Relaxed structures from a DFT study of Sn on Si's site at the C core of the basal 90° Shockley partial in SiC (P63mc)

They can include metastable forms and reference structures, such as a clean host or a free molecule. Learned potentials proposed many of the starting structures, and made any amorphous part.

The defect in the dipole's cell (C448Si447Sn), relaxed in r2SCAN:
896
Lattice="19.5304 -20.1947 -1.4829 17.7455 20.1947 1.5496 0 0 12.3107" pbc="T T T"
C 19.096 -17.971 -0.007
Si 20.892 -17.343 0.002
C 15.686 -15.427 -0.001
C 20.979 -15.449 0.017
Si 17.459 -14.803 0.01
Si 22.77 -14.821 0.026
C 17.499 -12.91 0.024
C 22.813 -12.917 0.04
Si 15.736 -12.28 0.019
Si 21.04 -12.284 0.035
C 10.431 -10.416 0.022
C 15.739 -10.402 0.03
C 21.053 -10.39 0.045
Si 13.967 -9.786 0.027
Si 19.273 -9.761 0.04
C 8.652 -7.95 0.015
C 13.949 -7.91 0.036
Si 10.432 -7.372 0.026
Si 15.705 -7.266 0.043
C 10.432 -5.531 0.031
C 31.813 -5.318 0.036
Si 6.97 -4.82 0
Si 12.161 -4.835 0.045
Si 28.181 -4.574 0.039
C 7.083 -2.884 -0.015
C 33.732 -2.814 0.012
C 28.171 -2.601 0.005
Si 5.347 -2.26 -0.027
Si 31.964 -2.151 -0.01
Si 26.387 -12.302 0.053
C 26.399 -10.388 0.057
Si 24.619 -9.742 0.055
C 19.255 -7.866 0.05
C 24.618 -7.827 0.064
C 29.974 -7.823 0.054
Si 21.026 -7.23 0.059
Si 26.401 -7.174 0.067
C 15.66 -5.385 0.055
C 20.975 -5.34 0.074
C 26.386 -5.254 0.079
Si 17.406 -4.733 0.065
Si 22.743 -4.692 0.086
C 12.12 -2.95 0.058
C 17.302 -2.842 0.079
C 22.629 -2.799 0.113
Si 10.357 -2.425 0.053
Si 15.514 -2.227 0.073
Si 20.803 -2.188 0.099
Si 26.227 -2.074 0.129
C 10.162 -0.557 0.103
C 15.313 -0.34 0.079
C 20.587 -0.305 0.115
Si 13.515 0.277 0.086
Si 18.782 0.32 0.093
Si 24.048 0.37 0.185
C 25.842 -0.22 0.295
C 29.618 -0.196 1.309
Si 31.406 0.385 1.437
Si 18.238 -17.334 1.533
C 18.325 -15.443 1.547
Si 14.831 -14.779 1.539
C 7.789 -5.482 1.548
C 4.442 -2.881 1.509
C 30.998 -2.76 1.541
Si 2.711 -2.216 1.497
Si 34.665 -2.188 1.545
Si 29.208 -2.051 1.506
C 2.909 -0.318 1.471
C 34.872 -0.294 1.509
Si 4.73 0.3 1.459
Si 36.672 0.332 1.53
C 4.933 2.192 1.484
C 31.582 2.273 1.509
Si 6.766 2.814 1.498
Si 33.355 2.88 1.529
Si 28.164 3.02 1.528
C 6.811 4.71 1.523
C 28.177 4.868 1.544
Si 8.627 5.311 1.547
Si 29.947 5.449 1.545
C 8.634 7.236 1.548
Si 10.431 10.442 1.545
C 15.801 12.306 1.539
C 21.109 12.291 1.549
Si 17.585 12.928 1.54
Si 12.243 12.974 1.533
C 17.646 14.822 1.527
C 22.933 14.788 1.542
Si 19.437 15.449 1.53
Si 14.098 15.483 1.517
C 19.555 17.347 1.513
Si 17.809 17.993 1.503
C 23.65 -15.463 1.564
Si 20.106 -14.812 1.557
C 14.857 -12.897 1.555
C 20.151 -12.913 1.571
C 25.483 -12.929 1.589
Si 13.092 -12.275 1.553
Si 18.382 -12.285 1.566
Si 23.708 -12.286 1.582
C 13.09 -10.41 1.564
C 18.391 -10.397 1.576
C 23.724 -10.383 1.59
Si 11.316 -9.809 1.564
Si 16.616 -9.769 1.572
Si 21.942 -9.752 1.587
Si 27.292 -9.742 1.598
C 11.308 -7.948 1.571
C 16.595 -7.882 1.582
C 21.931 -7.85 1.597
C 27.298 -7.815 1.603
Si 7.771 -7.345 1.55
Si 13.064 -7.307 1.575
Si 18.358 -7.246 1.59
Si 23.709 -7.207 1.605
Si 29.081 -7.169 1.592
C 13.036 -5.438 1.584
C 18.306 -5.36 1.604
C 23.67 -5.309 1.621
C 29.094 -5.235 1.58
Si 9.569 -4.943 1.566
Si 14.771 -4.763 1.595
Si 20.062 -4.716 1.615
Si 30.924 -4.66 1.571
Si 25.449 -4.644 1.628
C 9.608 -3.13 1.576
C 14.685 -2.873 1.606
C 19.948 -2.824 1.634
Si 7.95 -2.433 1.62
Si 12.911 -2.275 1.603
Si 18.141 -2.206 1.624
C 12.685 -0.387 1.612
C 17.942 -0.321 1.631
Si 10.887 0.2 1.598
Si 16.13 0.3 1.629
C 10.526 2.102 1.583
C 15.937 2.195 1.61
C 21.249 2.229 1.629
C 26.429 2.39 1.636
Si 12.322 2.777 1.599
Si 17.7 2.832 1.613
Si 22.986 2.877 1.636
C 12.243 4.679 1.576
C 17.613 4.723 1.595
C 22.921 4.761 1.606
Si 14.025 5.33 1.583
Si 19.378 5.363 1.598
Si 24.663 5.432 1.595
C 13.994 7.238 1.568
C 19.339 7.256 1.581
C 24.643 7.302 1.579
C 29.954 7.318 1.561
Si 12.207 7.867 1.563
Si 17.557 7.876 1.575
Si 22.869 7.895 1.581
Si 28.18 7.921 1.563
C 12.208 9.78 1.551
C 17.551 9.768 1.56
C 22.859 9.768 1.569
Si 15.776 10.403 1.554
Si 21.093 10.399 1.563
Si 26.399 10.38 1.57
Si 22.884 12.898 1.553
C 25.356 -2.745 1.664
Si 23.492 -2.156 1.658
C 23.223 -0.278 1.709
Si 21.423 0.337 1.662
Si 26.623 0.545 1.878
C 8.504 -0.674 2.164
Si 28.83 0.548 2.811
C 9.895 -0.62 2.883
Si 5.316 -2.255 3.049
C 5.509 -0.348 3.012
C 32.233 -0.265 2.99
Si 2.042 0.322 3.01
Si 34.029 0.347 3.042
C 2.228 2.214 3.023
C 7.615 2.164 3.049
C 29.006 2.394 3.047
Si 4.039 2.835 3.027
C 16.891 17.36 3.042
C 19.095 -17.972 3.073
Si 20.89 -17.345 3.083
C 20.978 -15.451 3.096
C 15.687 -15.427 3.076
Si 17.46 -14.804 3.087
Si 22.769 -14.821 3.106
C 17.499 -12.911 3.102
C 22.813 -12.917 3.118
Si 15.736 -12.279 3.097
Si 21.039 -12.285 3.113
Si 26.386 -12.305 3.133
C 10.43 -10.416 3.1
C 15.738 -10.401 3.108
C 21.053 -10.391 3.122
C 26.399 -10.39 3.135
Si 13.966 -9.783 3.105
Si 19.274 -9.761 3.118
Si 24.619 -9.743 3.133
C 8.653 -7.946 3.092
C 13.948 -7.907 3.115
C 19.255 -7.866 3.129
C 24.618 -7.828 3.142
C 29.974 -7.825 3.132
Si 10.427 -7.353 3.112
Si 15.704 -7.266 3.121
Si 21.026 -7.23 3.137
Si 26.401 -7.175 3.145
C 10.423 -5.501 3.122
C 15.658 -5.387 3.133
C 31.813 -5.318 3.113
Si 6.937 -4.855 3.092
Si 12.162 -4.829 3.124
Si 17.403 -4.733 3.144
Si 28.181 -4.574 3.116
C 6.999 -2.985 3.099
C 12.126 -2.958 3.134
C 33.733 -2.814 3.089
C 28.171 -2.601 3.082
Si 10.383 -2.424 3.101
Si 31.965 -2.151 3.067
Si 7.269 0.317 3.11
C 13.227 2.143 3.145
C 34.2 2.237 3.067
Si 9.505 2.701 3.093
Si 15.004 2.799 3.147
Si 30.764 2.942 3.054
C 9.509 4.633 3.089
C 14.927 4.696 3.126
C 20.275 4.736 3.141
C 25.545 4.833 3.135
C 30.81 4.815 3.08
Si 11.311 5.285 3.109
Si 16.703 5.343 3.131
Si 5.919 5.357 3.06
Si 22.029 5.381 3.141
Si 27.299 5.466 3.093
C 11.307 7.214 3.098
C 16.668 7.245 3.115
C 21.996 7.268 3.122
C 27.295 7.327 3.101
Si 9.53 7.87 3.09
Si 14.88 7.862 3.109
Si 20.219 7.882 3.118
Si 25.52 7.914 3.114
C 9.537 9.792 3.083
C 14.881 9.766 3.095
C 20.209 9.768 3.103
C 25.513 9.775 3.11
Si 13.105 10.414 3.088
Si 18.439 10.4 3.097
Si 23.74 10.388 3.106
C 13.127 12.327 3.075
C 18.46 12.297 3.082
C 23.744 12.264 3.095
Si 14.92 12.941 3.074
Si 20.237 12.917 3.085
C 14.976 14.838 3.059
C 20.294 14.806 3.072
Si 22.075 15.421 3.079
Si 16.777 15.462 3.061
C 20.975 -5.34 3.152
C 26.386 -5.255 3.157
Si 22.743 -4.692 3.164
C 17.295 -2.843 3.158
C 22.628 -2.799 3.192
Si 15.498 -2.229 3.158
Si 20.802 -2.188 3.178
Si 26.228 -2.074 3.207
C 15.282 -0.346 3.16
C 20.585 -0.305 3.195
Si 13.43 0.238 3.202
Si 18.778 0.318 3.175
C 18.606 2.211 3.155
C 23.867 2.26 3.181
Si 20.356 2.849 3.162
Si 25.569 2.971 3.172
Si 24.049 0.37 3.262
C 25.843 -0.22 3.373
C 29.62 -0.196 4.386
Si 31.408 0.384 4.514
Si 18.239 -17.335 4.613
C 23.645 -15.462 4.648
C 18.325 -15.444 4.626
Si 14.831 -14.779 4.617
Si 20.106 -14.812 4.637
C 14.857 -12.897 4.633
C 20.151 -12.914 4.649
Si 13.091 -12.274 4.63
Si 18.382 -12.285 4.644
C 13.089 -10.409 4.641
Si 11.316 -9.807 4.64
Si 16.616 -9.769 4.65
C 11.307 -7.946 4.646
Si 7.777 -7.343 4.63
C 7.793 -5.484 4.625
Si 30.925 -4.66 4.648
C 4.418 -2.875 4.587
C 30.999 -2.76 4.618
Si 7.86 -2.319 4.622
Si 2.69 -2.217 4.579
Si 34.664 -2.188 4.624
Si 29.209 -2.051 4.583
C 7.988 -0.422 4.593
C 2.863 -0.319 4.558
C 34.87 -0.294 4.589
Si 4.652 0.301 4.561
Si 36.668 0.331 4.612
C 4.897 2.193 4.576
C 31.583 2.273 4.586
Si 6.725 2.817 4.596
Si 33.356 2.879 4.606
Si 28.164 3.02 4.606
C 6.797 4.707 4.606
C 28.177 4.868 4.621
Si 8.615 5.292 4.63
Si 29.947 5.449 4.622
C 8.631 7.223 4.627
C 13.98 7.218 4.645
C 29.954 7.318 4.639
Si 12.198 7.855 4.638
Si 28.18 7.921 4.641
C 12.205 9.773 4.626
C 17.55 9.766 4.637
C 22.859 9.769 4.646
Si 10.43 10.439 4.622
Si 15.776 10.401 4.63
Si 21.09 10.396 4.641
Si 26.4 10.383 4.647
C 15.8 12.305 4.615
C 21.102 12.283 4.628
Si 17.584 12.928 4.617
Si 22.874 12.886 4.632
Si 12.243 12.973 4.611
C 17.644 14.821 4.603
C 22.91 14.763 4.623
Si 19.433 15.449 4.606
Si 14.098 15.483 4.594
C 19.548 17.347 4.587
Si 17.802 17.993 4.578
C 17.986 19.889 4.555
C 25.482 -12.93 4.67
Si 23.707 -12.287 4.662
C 18.391 -10.397 4.654
C 23.724 -10.384 4.669
Si 21.942 -9.752 4.665
Si 27.292 -9.743 4.676
C 16.595 -7.882 4.66
C 21.931 -7.85 4.675
C 27.298 -7.816 4.681
Si 13.062 -7.301 4.655
Si 18.357 -7.246 4.668
Si 23.709 -7.207 4.683
Si 29.081 -7.169 4.669
C 13.03 -5.431 4.668
C 18.304 -5.36 4.682
C 23.67 -5.309 4.698
C 29.094 -5.235 4.657
Si 9.55 -4.87 4.651
Si 14.767 -4.762 4.675
Si 20.061 -4.715 4.693
Si 25.449 -4.644 4.706
C 9.564 -3 4.664
C 14.671 -2.886 4.689
C 19.945 -2.823 4.712
C 25.356 -2.745 4.742
Si 12.885 -2.257 4.687
Si 18.136 -2.206 4.701
Si 23.492 -2.156 4.736
C 12.595 -0.447 4.693
C 17.929 -0.321 4.71
Si 9.878 0.126 4.697
Si 16.106 0.294 4.704
Si 21.424 0.337 4.739
C 10.339 2.027 4.654
C 15.933 2.19 4.684
C 21.25 2.229 4.706
C 26.429 2.39 4.713
Si 12.227 2.669 4.668
Si 17.695 2.828 4.688
Si 22.987 2.877 4.713
C 12.197 4.617 4.652
C 17.611 4.719 4.672
C 22.921 4.761 4.683
Si 13.995 5.297 4.658
Si 19.375 5.361 4.674
Si 24.663 5.432 4.672
C 19.338 7.255 4.658
C 24.643 7.302 4.656
Si 17.555 7.873 4.651
Si 22.869 7.895 4.658
C 23.224 -0.278 4.786
Si 26.624 0.545 4.955
Si 28.83 0.548 5.888
Si 6.932 -4.85 6.149
C 6.988 -2.982 6.128
Si 5.297 -2.259 6.13
Si 31.966 -2.151 6.146
C 5.444 -0.353 6.111
C 32.233 -0.265 6.068
Si 2.031 0.321 6.106
Si 7.21 0.266 6.06
Si 34.029 0.347 6.122
C 7.588 2.14 6.139
C 2.219 2.213 6.111
C 34.201 2.237 6.146
C 29.006 2.394 6.124
Si 4.026 2.837 6.122
Si 30.764 2.942 6.131
Si 5.915 5.356 6.146
C 14.975 14.838 6.136
Si 16.776 15.462 6.139
C 16.89 17.36 6.122
C 19.094 -17.972 6.156
Si 20.889 -17.344 6.17
C 20.977 -15.45 6.178
C 15.687 -15.427 6.154
Si 17.459 -14.803 6.165
Si 22.768 -14.821 6.189
C 17.499 -12.911 6.179
C 22.812 -12.916 6.198
Si 15.736 -12.279 6.175
Si 21.039 -12.284 6.191
Si 26.386 -12.304 6.212
C 10.43 -10.418 6.176
C 15.738 -10.402 6.185
C 21.053 -10.39 6.2
C 26.399 -10.389 6.213
Si 13.966 -9.784 6.182
Si 19.273 -9.761 6.196
Si 24.619 -9.742 6.21
C 8.654 -7.951 6.169
C 13.949 -7.908 6.19
C 19.255 -7.866 6.206
C 24.618 -7.827 6.22
C 29.974 -7.824 6.209
Si 10.424 -7.346 6.178
Si 15.704 -7.265 6.199
Si 21.026 -7.23 6.215
Si 26.401 -7.174 6.222
C 10.413 -5.491 6.186
C 15.657 -5.386 6.213
C 20.975 -5.34 6.229
C 26.387 -5.254 6.234
C 31.813 -5.318 6.19
Si 12.146 -4.813 6.205
Si 17.401 -4.732 6.221
Si 22.743 -4.692 6.242
Si 28.181 -4.574 6.194
C 12.085 -2.933 6.228
C 17.29 -2.841 6.236
C 33.734 -2.814 6.168
C 28.171 -2.601 6.16
Si 15.491 -2.225 6.224
C 15.25 -0.344 6.242
Si 13.37 0.234 6.21
Si 18.778 0.319 6.247
C 13.211 2.138 6.208
C 18.606 2.211 6.229
Si 9.481 2.682 6.199
Si 14.994 2.793 6.21
Si 20.356 2.849 6.238
Si 25.569 2.971 6.249
C 9.501 4.621 6.184
C 14.922 4.691 6.2
C 20.275 4.736 6.217
C 25.545 4.833 6.212
C 30.811 4.814 6.157
Si 11.304 5.276 6.185
Si 16.699 5.341 6.203
Si 22.029 5.381 6.217
Si 27.299 5.466 6.17
C 11.304 7.208 6.176
C 16.666 7.243 6.19
C 21.996 7.268 6.199
C 27.295 7.326 6.178
Si 9.528 7.865 6.167
Si 14.878 7.86 6.181
Si 20.219 7.881 6.194
Si 25.52 7.914 6.191
C 9.537 9.789 6.161
C 14.88 9.764 6.168
C 20.208 9.766 6.18
C 25.513 9.775 6.187
Si 13.104 10.412 6.162
Si 18.438 10.399 6.173
Si 23.741 10.388 6.184
C 13.127 12.325 6.151
C 18.457 12.296 6.159
C 23.746 12.264 6.173
Si 14.92 12.941 6.15
Si 20.233 12.915 6.163
C 20.285 14.805 6.15
Si 22.064 15.419 6.155
C 22.628 -2.799 6.269
Si 10.324 -2.374 6.257
Si 20.802 -2.188 6.254
Si 26.228 -2.074 6.284
C 20.585 -0.305 6.27
Si 24.05 0.37 6.34
C 23.867 2.26 6.259
C 25.844 -0.22 6.45
C 9.761 -0.571 6.552
C 8.247 -0.568 7.305
C 29.619 -0.196 7.464
Si 7.879 -2.398 7.639
Si 31.407 0.384 7.592
C 17.979 19.889 7.643
Si 18.236 -17.333 7.692
C 23.649 -15.463 7.73
C 18.323 -15.442 7.704
Si 14.83 -14.779 7.694
Si 20.104 -14.81 7.715
C 14.856 -12.897 7.71
C 20.149 -12.912 7.727
C 25.483 -12.93 7.748
Si 13.091 -12.274 7.708
Si 18.382 -12.284 7.721
Si 23.708 -12.286 7.74
C 13.089 -10.409 7.718
C 18.39 -10.397 7.731
C 23.725 -10.383 7.746
Si 11.315 -9.807 7.714
Si 16.616 -9.769 7.727
Si 21.942 -9.752 7.742
C 11.306 -7.945 7.715
C 16.595 -7.882 7.737
Si 7.771 -7.353 7.703
Si 13.062 -7.304 7.726
Si 18.357 -7.246 7.745
Si 29.081 -7.168 7.747
C 7.784 -5.498 7.692
C 13.031 -5.434 7.737
C 29.094 -5.235 7.735
Si 9.55 -4.917 7.734
Si 14.765 -4.759 7.748
Si 30.925 -4.66 7.726
C 4.417 -2.882 7.67
C 30.998 -2.76 7.696
Si 2.693 -2.217 7.664
Si 34.664 -2.188 7.705
Si 29.209 -2.051 7.661
C 2.872 -0.319 7.654
C 34.87 -0.294 7.671
Si 4.668 0.303 7.654
Si 36.669 0.331 7.699
C 4.899 2.195 7.664
C 31.583 2.273 7.664
Si 6.732 2.809 7.672
Si 12.295 2.758 7.741
Si 33.356 2.88 7.684
Si 28.164 3.02 7.683
C 6.8 4.704 7.688
C 12.23 4.664 7.73
C 17.612 4.722 7.746
C 28.177 4.868 7.699
Si 8.616 5.296 7.714
Si 14.015 5.322 7.733
Si 24.663 5.432 7.75
Si 29.947 5.449 7.7
C 8.632 7.226 7.707
C 13.989 7.232 7.723
C 19.338 7.255 7.735
C 24.643 7.302 7.733
C 29.954 7.318 7.716
Si 12.202 7.858 7.712
Si 17.556 7.874 7.726
Si 22.869 7.894 7.735
Si 28.18 7.92 7.718
C 12.206 9.775 7.702
C 17.55 9.766 7.713
C 22.858 9.767 7.723
Si 10.431 10.44 7.698
Si 15.775 10.402 7.705
Si 21.089 10.395 7.717
Si 26.401 10.381 7.724
C 15.799 12.305 7.692
C 21.1 12.282 7.704
Si 17.583 12.927 7.695
Si 22.873 12.886 7.708
Si 12.243 12.974 7.687
C 17.641 14.821 7.682
C 22.906 14.763 7.697
Si 19.429 15.448 7.686
Si 14.099 15.483 7.672
C 19.542 17.346 7.673
Si 17.798 17.992 7.662
Si 27.293 -9.74 7.754
C 21.931 -7.85 7.752
C 27.298 -7.814 7.758
Si 23.709 -7.207 7.76
C 18.305 -5.36 7.758
C 23.67 -5.309 7.776
Si 20.062 -4.715 7.77
Si 25.449 -4.644 7.783
C 9.561 -3.088 7.773
C 14.669 -2.868 7.764
C 19.946 -2.823 7.788
C 25.356 -2.745 7.819
Si 12.884 -2.271 7.765
Si 18.138 -2.205 7.774
Si 23.493 -2.156 7.813
C 12.573 -0.391 7.815
C 17.933 -0.32 7.781
Si 16.115 0.3 7.763
Si 21.425 0.338 7.815
C 10.492 2.086 7.751
C 15.934 2.194 7.752
C 21.25 2.229 7.782
C 26.429 2.39 7.791
Si 17.697 2.831 7.76
Si 22.987 2.877 7.79
C 22.921 4.761 7.76
Si 19.377 5.362 7.75
C 23.225 -0.278 7.863
Si 10.709 0.181 7.908
Si 26.624 0.545 8.033
Si 7.482 0.23 8.932
Si 28.83 0.548 8.966
C 5.622 -0.359 9.128
C 32.231 -0.265 9.146
C 19.093 -17.97 9.232
Si 20.888 -17.341 9.244
C 15.686 -15.427 9.232
Si 17.458 -14.802 9.243
C 8.651 -7.95 9.248
Si 6.935 -4.867 9.219
C 7.001 -3.002 9.182
C 33.733 -2.814 9.246
C 28.171 -2.601 9.237
Si 5.333 -2.259 9.19
Si 31.965 -2.151 9.224
Si 2.05 0.322 9.193
Si 34.027 0.347 9.201
C 7.677 2.119 9.173
C 2.228 2.215 9.195
C 34.199 2.237 9.224
C 29.006 2.394 9.202
Si 4.042 2.835 9.206
Si 30.764 2.942 9.209
C 30.81 4.815 9.235
Si 5.921 5.354 9.224
Si 27.299 5.466 9.248
Si 9.531 7.873 9.244
C 9.538 9.794 9.238
C 14.882 9.77 9.246
Si 13.106 10.416 9.239
C 13.127 12.328 9.228
C 18.457 12.296 9.237
C 23.742 12.258 9.249
Si 14.92 12.941 9.228
Si 20.233 12.914 9.24
C 14.975 14.838 9.215
C 20.285 14.803 9.229
Si 22.064 15.416 9.233
Si 16.777 15.462 9.219
C 16.891 17.36 9.205
C 20.976 -15.448 9.254
Si 22.768 -14.819 9.264
C 17.498 -12.91 9.257
C 22.811 -12.915 9.275
Si 15.736 -12.279 9.252
Si 21.039 -12.283 9.269
Si 26.388 -12.301 9.288
C 10.43 -10.417 9.252
C 15.738 -10.402 9.263
C 21.053 -10.39 9.278
C 26.4 -10.387 9.29
Si 13.966 -9.784 9.259
Si 19.273 -9.761 9.273
Si 24.62 -9.741 9.288
C 13.948 -7.908 9.266
C 19.255 -7.866 9.283
C 24.618 -7.827 9.297
C 29.974 -7.822 9.287
Si 10.429 -7.365 9.257
Si 15.704 -7.265 9.275
Si 21.026 -7.23 9.292
Si 26.401 -7.174 9.3
C 10.428 -5.519 9.265
C 15.657 -5.383 9.287
C 20.976 -5.34 9.307
C 26.386 -5.254 9.312
C 31.813 -5.317 9.269
Si 12.162 -4.837 9.28
Si 17.404 -4.732 9.297
Si 22.743 -4.692 9.319
Si 28.181 -4.574 9.272
C 12.126 -2.961 9.302
C 17.296 -2.841 9.311
C 22.629 -2.799 9.346
Si 10.376 -2.437 9.314
Si 15.504 -2.226 9.301
Si 20.803 -2.188 9.33
C 15.289 -0.34 9.309
C 20.587 -0.305 9.346
Si 13.475 0.274 9.304
Si 18.781 0.32 9.321
C 13.254 2.168 9.285
C 18.606 2.213 9.305
C 23.866 2.26 9.336
Si 9.554 2.703 9.262
Si 15.027 2.815 9.289
Si 20.357 2.85 9.314
Si 25.568 2.971 9.327
C 9.525 4.636 9.259
C 14.938 4.708 9.277
C 20.275 4.737 9.294
C 25.544 4.832 9.29
Si 11.323 5.299 9.263
Si 16.711 5.35 9.281
Si 22.03 5.381 9.295
C 11.31 7.223 9.255
C 16.672 7.25 9.268
C 21.996 7.268 9.277
C 27.295 7.326 9.255
Si 14.885 7.87 9.259
Si 20.219 7.881 9.272
Si 25.52 7.913 9.269
C 20.208 9.766 9.258
C 25.513 9.774 9.264
Si 18.437 10.4 9.25
Si 23.739 10.385 9.26
Si 26.228 -2.074 9.362
Si 24.049 0.37 9.417
C 9.977 -0.609 9.54
C 25.843 -0.22 9.528
C 8.49 -0.649 10.134
C 29.618 -0.196 10.542
Si 7.947 -2.414 10.649
C 4.452 -2.878 10.743
Si 2.721 -2.216 10.738
Si 29.208 -2.051 10.739
C 2.948 -0.319 10.716
C 34.869 -0.293 10.747
Si 4.799 0.292 10.706
Si 31.406 0.385 10.67
C 4.954 2.185 10.735
C 31.582 2.273 10.742
Si 6.794 2.786 10.731
Si 17.804 17.993 10.744
C 17.99 19.89 10.728
Si 18.235 -17.332 10.767
C 23.653 -15.465 10.797
C 18.323 -15.441 10.781
Si 14.83 -14.779 10.772
Si 20.104 -14.809 10.792
C 14.857 -12.898 10.788
C 20.149 -12.912 10.804
C 25.486 -12.932 10.821
Si 13.092 -12.276 10.785
Si 18.381 -12.284 10.799
Si 23.71 -12.287 10.815
C 13.091 -10.412 10.796
C 18.39 -10.396 10.809
C 23.725 -10.384 10.824
Si 11.317 -9.813 10.793
Si 16.616 -9.769 10.805
Si 21.942 -9.752 10.82
Si 27.293 -9.739 10.831
C 11.31 -7.955 10.796
C 16.594 -7.881 10.814
C 21.931 -7.85 10.83
C 27.298 -7.814 10.836
Si 7.771 -7.347 10.785
Si 13.064 -7.309 10.807
Si 18.358 -7.246 10.823
Si 23.709 -7.207 10.838
Si 29.081 -7.168 10.825
C 7.789 -5.485 10.775
C 13.038 -5.439 10.818
C 18.306 -5.36 10.835
C 29.094 -5.234 10.813
Si 9.566 -4.94 10.806
Si 14.772 -4.763 10.828
Si 20.063 -4.715 10.847
Si 30.925 -4.66 10.804
C 9.6 -3.119 10.827
C 14.686 -2.872 10.842
C 30.997 -2.76 10.774
Si 12.913 -2.275 10.839
Si 34.664 -2.187 10.782
Si 16.137 0.305 10.846
Si 36.667 0.333 10.773
C 10.535 2.099 10.816
C 15.945 2.199 10.834
Si 12.33 2.783 10.82
Si 17.706 2.835 10.841
Si 33.354 2.88 10.762
Si 28.164 3.02 10.761
C 6.822 4.694 10.753
C 12.248 4.683 10.807
C 17.617 4.725 10.826
C 22.92 4.761 10.838
C 28.177 4.868 10.776
Si 8.633 5.308 10.785
Si 14.03 5.335 10.811
Si 19.38 5.364 10.829
Si 24.663 5.432 10.828
Si 29.947 5.449 10.777
C 8.636 7.234 10.783
C 13.996 7.242 10.8
C 19.34 7.258 10.814
C 24.643 7.302 10.811
C 29.954 7.318 10.794
Si 12.209 7.871 10.79
Si 17.559 7.877 10.806
Si 22.869 7.894 10.813
Si 28.18 7.92 10.795
C 12.208 9.782 10.78
C 17.551 9.769 10.792
C 22.858 9.767 10.802
Si 10.432 10.443 10.776
Si 15.776 10.405 10.784
Si 21.089 10.394 10.795
Si 26.399 10.381 10.803
C 15.8 12.307 10.771
C 21.1 12.281 10.782
Si 17.585 12.928 10.773
Si 22.872 12.882 10.784
Si 12.243 12.974 10.765
C 17.644 14.821 10.761
C 22.908 14.756 10.773
Si 19.434 15.448 10.766
Si 14.098 15.483 10.751
C 19.55 17.346 10.756
C 23.67 -5.309 10.854
Si 25.449 -4.644 10.861
C 19.948 -2.823 10.865
C 25.356 -2.745 10.897
Si 18.143 -2.205 10.852
Si 23.492 -2.156 10.891
C 12.688 -0.381 10.866
C 17.943 -0.32 10.858
C 23.224 -0.278 10.941
Si 10.877 0.198 10.896
Si 21.424 0.338 10.893
C 21.249 2.229 10.86
C 26.428 2.39 10.869
Si 22.986 2.877 10.868
Si 26.623 0.545 11.111
Si 28.829 0.548 12.044
C 32.231 -0.264 12.224
Sn 7.892 0.133 12.175
Si 2.066 0.322 12.245
C 5.606 -0.398 12.259
Si 34.026 0.348 12.277
C 2.235 2.215 12.258
C 34.198 2.238 12.301
C 7.759 2.27 12.289
C 29.005 2.394 12.28
Si 4.05 2.832 12.263
Si 9.607 2.769 12.34
Si 30.764 2.942 12.287
C 9.557 4.678 12.33
C 30.81 4.815 12.313
Si 5.926 5.349 12.291
Si 11.341 5.323 12.342
Si 27.299 5.466 12.325
C 11.319 7.238 12.331
C 16.673 7.251 12.347
C 27.295 7.327 12.333
Si 9.534 7.877 12.322
Si 14.887 7.872 12.339
Si 25.52 7.913 12.347
C 9.539 9.797 12.316
C 14.883 9.771 12.326
C 20.209 9.768 12.338
C 25.513 9.774 12.343
Si 13.106 10.417 12.319
Si 18.438 10.401 12.33
Si 23.74 10.387 12.339
C 13.127 12.328 12.307
C 18.46 12.298 12.316
C 23.744 12.262 12.328
Si 14.92 12.942 12.307
Si 20.237 12.917 12.318
C 14.976 14.838 12.293
C 20.295 14.806 12.307
Si 22.078 15.421 12.307
Si 16.777 15.462 12.296
C 16.89 17.36 12.281
C 13.261 2.172 12.37
C 18.606 2.213 12.387
C 23.866 2.26 12.414
Si 15.032 2.819 12.373
Si 20.357 2.85 12.395
Si 25.568 2.971 12.405
C 14.941 4.711 12.357
C 20.275 4.737 12.374
C 25.544 4.833 12.368
Si 16.713 5.352 12.361
Si 22.03 5.381 12.374
C 21.996 7.268 12.355
Si 20.22 7.883 12.352
C 18 19.89 13.789
